{"compound": "NiSr₂O₃Cl", "system": "slab cut parallel to the (100) plane, around 8 angstroms thick, outermost nickel swapped out for cobalt", "method": "HSE06", "remark": "doubtful", "calculated electronic band gap [eV]": 1.06}
{"compound": "GaAu₂Te₃", "space_group": "Cc, monoclinic", "method": "PET-OMAD-S (machine-learned potential)", "remark": "without LO-TO splitting", "highest optical phonon frequency at Γ [cm-1]": 197}